Simulation summary

Au4Ru2Sc3Zr3 in I4/mmm, no. 139
functional: GGA-PBEsol
elastic constant C33: 188.4 GPa
elastic constant C44: 52.52 GPa
Poisson's ratio (Hill average): 0.362
longitudinal speed of sound in a polycrystal: 4.407 km/s
transverse speed of sound in a polycrystal: 2.051 km/s
elastic Debye temperature: 261.4 K

AlCs2Br5 in P4/mmm, no. 123
functional: GGA-PBEsol
elastic constant C33: 37.45 GPa
elastic constant C44: 6.96 GPa
Poisson's ratio (Hill average): 0.247
longitudinal speed of sound in a polycrystal: 2.306 km/s
transverse speed of sound in a polycrystal: 1.337 km/s
elastic Debye temperature: 132.4 K

SrBaTe2O8 in R-3, no. 148
functional: HSE
elastic constant C33: 35.94 GPa
elastic constant C44: 24.97 GPa
Poisson's ratio (Hill average): 0.353
longitudinal speed of sound in a polycrystal: 3.255 km/s
transverse speed of sound in a polycrystal: 1.550 km/s
elastic Debye temperature: 200.1 K

ZrHf3O2S2 in P3m1, no. 156
functional: GGA-PBEsol
elastic constant C33: 281.2 GPa
elastic constant C44: 123.6 GPa
Poisson's ratio (Hill average): 0.289
longitudinal speed of sound in a polycrystal: 5.372 km/s
transverse speed of sound in a polycrystal: 2.927 km/s
elastic Debye temperature: 403.7 K